First-principles data

We ran r2SCAN+rVV10 on the reaction H2S(g) → SH* + H* (dissociative adsorption) at two atoms of one trimer (bare As and bare As) on (111)B-oriented InAs with a clean 2×2 surface (1.92 nm² cell) (remark: other bonds change too) and found that its length of the new S-As bond in the product is 2.29 Å and its length of the new H-As bond in the product is 1.51 Å.